Simulation summary

| formula | system | functional | remark | result |
|---|---|---|---|---|
| (10$\bar{1}$0) 180° domain wall decorated with an oxygen vacancy in wurtzite ZnO | inversion boundary IDB* with zigzag structure, defect with q = +2, periodic wall area 101 Å² per defect | PBEsol on r2SCAN+rVV10 geometries | not checked against measurements; uncorrected for its images' field, which can attract the wall | binding energy to the wall (positive if they attract) 0.252 eV; size of its energy difference between the two domains 0.000 eV |
| decomposition of adsorbed SiH$_{2}$Cl to adsorbed SiH$_{2}$ and adsorbed Cl on silicon-terminated TiSi(210) (indexed with b < c < a) | - | r2SCAN+rVV10//rev-vdW-DF2 | the same calculation in rev-vdW-DF2 missed its lab check | activation barrier from the adsorbed reactant 0.08 eV |
| clean (100) surface of TiN | reaction Mo(NMe2)4 → C8H23MoN4* + H* (by C-H scission, on the surface's metal atoms; Mo(NMe2)4 = tetrakis(dimethylamido)molybdenum) at a full inhibitor layer of acetic acid (bound by AcOH → C2H3O2* + ½ H2; 5.6 per nm²), surface cell area 1.78 nm² | r2SCAN+rVV10 | not checked against measurements; from a constrained structure, not a true saddle; its electronic state is in doubt | activation barrier (from the adsorbed state) 3.37 eV |
| dissociation step *CCCC → *CCC + *C on the Si-terminated (110) facet of Mo$_{3}$Si | - | harmonic transition-state theory on rev-vdW-DF2 | this method missed its lab check on barriers | log10 of the forward rate constant in s⁻¹ (200 °C) -6.4; log10 of the forward rate constant in s⁻¹ (300 °C) -2.9; log10 of the forward rate constant in s⁻¹ (400 °C) -0.4; log10 of the backward rate constant in s⁻¹ (300 °C, per site at unit coverages) 5.6 |